N_Te–V_Te complex with both defects in the same Te plane of free-standing monolayer 2H-MoTe₂
functional: HSE06
remark: not checked against measurements
uncharged-defect formation energy (μ from N₂ gas and solid Te): 3.75 eV

gaseous SF3, name: sulfur trifluoride
functional: ωB97X-D3(BJ)
minimum S–F distance between central atom and ligand: 1.572 Å
center-to-ligand d_max(S–F): 1.658 Å
smallest angle between two S–F bonds at the same S atom: 88 °
widest F–S–F angle: 163 °

pristine Cu(111) against a methylated amorphous SiO₂ model of SiOCH bearing 2.8 Si-CH₃ and 1.4 OH groups per nm², initial uptake of RuO4 after the inhibitor bis(dimethylamino)dimethylsilane (100 Pa; a full layer wherever it stays), precursor at 10 Pa
functional: transition-state theory on r2SCAN+rVV10 (no better than guessing on published processes)
remark: this method missed its lab check on sticking probabilities; first steps on ideal surfaces, not a film's selectivity; one patch of a glass that a learned potential made; the limits are for a further step that takes 1 s or no time; the slab may have a lower form; this approach missed its lab check on selectivity; uptake on Cu(111) may be too high; uptake on SiOCH may be too low
lower bound on log10 of the ratio of uptake rates, Cu(111) to SiOCH, at 250 °C: 1.1
lower bound on log10 of the ratio of uptake rates, Cu(111) to SiOCH, at 350 °C: 1.3
upper bound on log10 of the uptake-rate ratio, Cu(111) to SiOCH, at 250 °C: 3.8
upper bound on log10 of the uptake-rate ratio, Cu(111) to SiOCH, at 350 °C: 5.9

clean Mo(110) surface, surface Mo atom (bonded to 10 Mo, and to O of the adsorbate; 0.1 Å above the adsorbate-free surface's top heavy atom) beside intact adsorbed RuCpEt(CO)2, coverage 0.89 per nm²
functional: r2SCAN ΔSCF on r2SCAN+rVV10 geometries
remark: its lab check passed, but had no case like this
Mo 3d5/2 XPS peak position on a Fermi-referenced binding-energy scale calibrated with one measured line: 227.89 eV
Mo 3d5/2 chemical shift referenced to the substrate's own Mo 3d5/2 line: -0.01 eV
Mo 3d5/2 CLS in the initial-state approximation, relative to the substrate peak: 0.15 eV
final-state (screening) contribution to the Mo 3d5/2 binding energy shift from the substrate line: -0.16 eV

initially bare Ag(100), after adsorbing 0.8 Cl per nm², removal of one surface atom as Ag(g), 1.33 nm² cell
functional: RPBE//r2SCAN+rVV10
remark: not checked against measurements; an upper bound
lowest removal energy found among the sites, with any ligands supplied by the surface: 2.19 eV

rutile (TiO₂), Ag_{Ti}, net spin 0 μB at charge -1 and 1 μB at charge -2, in a metastable form at charge -2
functional: HSE06
remark: the spin is unsure; a lower electronic state was found; depends on the cell's size; such values missed their lab check
structural relaxation energy of the q = -1 state from the atomic positions of the q = -2 state: 1.02 eV
dimensionless Huang–Rhys coupling constant S for the defect relaxing in charge state -1 from its charge -2 geometry: 26
ħΩ (charge -1, -1/-2 configuration coordinate): 33 meV
structural relaxation energy of the q = -2 state from the atomic positions of the q = -1 state: 1.13 eV
dimensionless Huang–Rhys coupling constant S for the defect relaxing in charge state -2 from its charge -1 geometry: 38
ħΩ (charge -2, -1/-2 configuration coordinate): 25 meV

a-Al₂SiO₅, one N2 molecule, at one cell's lowest site, centred 2.49 Å from the nearest atom of the undisturbed glass, closest contact N to O 2.60 Å, at rest
functional: r2SCAN+rVV10
remark: a learned potential made the glass; bonds of the glass change; counted from a lower form of the glass
harmonic wavenumber ν̃ of the highest-frequency guest mode in a rigid glass matrix: 2460 cm⁻¹
2nd highest harmonic frequency of the guest (host atoms fixed): 300 cm⁻¹
3rd highest harmonic eigenfrequency of the guest with the glass immobilised: 240 cm⁻¹
4th highest harmonic eigenfrequency of the guest with the glass immobilised: 200 cm⁻¹
5th highest harmonic eigenfrequency of the guest with the glass immobilised: 160 cm⁻¹
6th highest harmonic eigenfrequency of the guest with the glass immobilised: 110 cm⁻¹

Pt adatom on free-standing 1L 1H-WSe₂ with one V_W point defect
functional: r2SCAN+rVV10
remark: this method missed its lab check
binding energy at the most stable site, relative to the free atom (positive = bound): 8.11 eV
energy at the penetration transition state, referenced to the free atom: -7.98 eV
energy of the Pt atom at its global minimum site, bulk Pt as reference: -2.00 eV
transition-state energy for passing through the sheet, relative to bulk Pt: -1.87 eV
energy at the most stable site relative to an adatom on the pristine sheet: -5.43 eV
ΔE_TS for passing through the sheet (ref. adatom on pristine sheet): -5.30 eV

amorphous InGaZnO₄ generated with a cooling rate of 3 K/ps, Zn atom (with a share of the trapped electrons; neighbours O at 1.94, 2.06 and 2.15 Å; nearest metal Ga at 2.44 Å; 1.74 Å from the defect) at an O vacancy (charge 0; the missing O was bonded to 1 In, 1 Ga and 2 Zn; nearest metals Zn at 1.7 Å, Ga at 1.8 Å, Zn at 2.3 Å, In at 2.4 Å and Zn at 2.9 Å)
functional: r2SCAN
remark: a learned potential made the glass
sphere-projected s population difference for the same atom (defective minus defect-free): 0.07

Cl₂ on the TiN(111) surface passivated by a complete layer of NH where the next N layer would be, coverage 1.08 per nm², reacted: split into 2 × Cl (on Ti), 1 Cl-Cl bond opened
functional: r2SCAN+rVV10
remark: an idealized termination
shortest bond from adsorbate Cl to surface Ti: 2.38 Å
shortest hydrogen bond donated by surface N-H groups, H···Cl distance: 2.45 Å

gas-phase dissociative ionization e⁻ + GaMe2(AsH3) → GaMe2 + AsH3⁺ + 2 e⁻
functional: ωB97M-V//ωB97X-D3(BJ)
remark: not checked against measurements
thermochemical threshold E_th(0 K): 9.86 eV

Ir(111) slab with a p(2×2) array of O adatoms in threefold fcc positions (¼ monolayer), Si atom (bonded to H and 3 C) of intact adsorbed SiHMe3, coverage 0.98 per nm²
functional: r2SCAN+rVV10
remark: at best metastable, as a reacted form is lower
bonded Si–H distance: 1.60 Å
min. Si-C bond distance: 1.85 Å
length of the longest silicon–carbon bond: 1.86 Å
height above the topmost non-hydrogen atom of the adsorbate-free surface: 1.9 Å

trigonal tantalum nitride (Ta₂N) in #164, randomly distributed S_N substitutional defects, 3.0 per 100 lattice sites, or 9% of the N sites
functional: LDA on PBEsol geometries
N(E_F): 0.41 states/(eV atom)

isolated Pt atom on pristine Pnma-NiSi(010) (b < a, c)
functional: rev-vdW-DF2
remark: the same calculation in r2SCAN+rVV10 missed its lab check on metal adatoms; the thin slab distorts; the surface is metastable, as it has a lower form
atomic adsorption energy with respect to the isolated atom (negative means binding): -6.790 eV

amorphous HfO₂ surface bearing 6.7 OH groups per nm², reaction C3H9OSi* + H2O → C3H10OSi + OH* at a full inhibitor layer of methoxytrimethylsilane (bound by SiMe3(OMe) + H* → SiC3H9* + CH4O; 2.5 per nm²), 1.19 nm² cell
functional: r2SCAN+rVV10
remark: one patch of a glass that a learned potential made
d_TS(H–O) of the bond formed in the reaction: 1.13 Å
d_TS(O–Hf) of the bond formed in the reaction: 2.08 Å
O–H separation at the saddle point for the bond that breaks: 1.27 Å
O–Hf separation at the saddle point for the bond that breaks: 2.43 Å
lower bound on the saddle-point imaginary frequency: 250 cm⁻¹
zero-point energy difference between the transition state and the separated reactants: 0.01 eV

(Ga, Ta) co-doped rutile TiO₂ with 1 Ga and 1 Ta on Ti sites in 16 formula units, lowest arrangement found, stress-free, space group Fmmm
functional: r2SCAN+rVV10
remark: not checked against measurements
calculated energy band gap: 2.24 eV

anatase TiO₂ supercell of 12 formula units with 1 Ti replaced by Ba and 1 O vacancy, lowest arrangement found, stress-free, space group P1
functional: r2SCAN+rVV10
remark: not checked against measurements; the anatase cell is partly reconstructed
average bond length d_av of Ti: 1.922 Å
shortest Ti bond length: 1.734 Å
Ti effective coordination number: 5.3
largest Ti displacement magnitude u_max from ideal positions: 0.94 Å
average bond length d_av of Ba: 2.659 Å
shortest Ba bond length: 2.400 Å

the aqueous oxidation of the Ge-Ge bond of Ge(GeH3)2(OH)-GeH3 (a cluster model of germanium) by HO2⁻, 3 further explicit waters, etchant at 1 mol/L, one-step oxidation
functional: PBE0-D3(BJ)/SMD//B3LYP-D4
remark: this method missed its lab check; ωB97M-V's barriers for Ge and SiGe are far above those from measured etch rates
free energy of activation ΔG_act (25 °C, max. rise from reactants or any prior minimum): 69.4 kJ/mol
log10(k_Eyring/s⁻¹) per bond at 25 °C with 1 mol/L etchant: 0.6

the gas-phase dissociative electron attachment e⁻ + SnMeF → SnF + CH3⁻
functional: r2SCAN-D4//ωB97X-D3(BJ)
remark: not checked against measurements
thermochemical threshold E_th(0 K): 2.36 eV

indium gallium oxide (amorphous, 1 In per 2 Ga), O atom (bonded to 2 In and 1 Ga; to 2 In and 2 Ga without the defect; 3.84 Å from the defect) at an O vacancy holding two H (charge +2; as one H on metal and a hydroxyl; the missing O was bonded to 1 In and 2 Ga; nearest metals Ga at 1.8 Å, In at 2.1 Å, Ga at 2.2 Å, In at 3.3 Å and Ga at 3.6 Å)
functional: r2SCAN
remark: such values missed their lab check; a learned potential made the glass; the structure isn't a minimum in HSE06
nuclear quadrupole coupling constant C_Q of ¹⁷O: 6.33 MHz
quadrupolar asymmetry parameter η_Q: 0.31

a-As₂Se₃, reaction As-As + H2O → As-OH + H-As of one molecule with one As-As bond, at one 2.52 Å bond picked for a low transition state, with the attacked As bonded to 2 Se and 1 As, and the leaving As to 2 Se and 1 As at angles of 86° and 96° to the bond
functional: r2SCAN on r2SCAN+rVV10 geometries
remark: the same calculation in r2SCAN+rVV10 missed its lab check on reaction energies; a learned potential made the glass; other bonds change too; includes a lasting rearrangement of the glass
E(product) − E(empty glass) − E(free molecule): 0.76 eV

the gas-phase reaction HCHO → CO + H2
functional: PBE0-D3(BJ)
remark: the same calculation in ωB97M-V missed its lab check on main-group barriers
ΔH‡_298 (single step): 336.5 kJ/mol
ΔS‡ at 298 K and 1 bar for one step: 8 J/(mol K)

SiH₂Cl₂ on amorphous Al₂O₃ bearing 7.2 nm⁻² F, coverage 0.90 per nm², intact
functional: RPBE-D3//r2SCAN+rVV10
remark: not checked against measurements; one small patch, and a learned potential made the glass; the surface is metastable, as it has a lower form
adsorption energy, defined as E(adsorbate/surface) − E(surface) − E(free adsorbate): -0.62 eV

wurtzite AlN alloyed with Zn and W at 6.25% and 2.08% of the cation sites, respectively, stress-free, one quasi-random Al44Zn3WN48 cell
functional: HSE06 on r2SCAN+rVV10 geometries
remark: this method missed its lab check
calculated energy band gap (counting any defect levels): 2.77 eV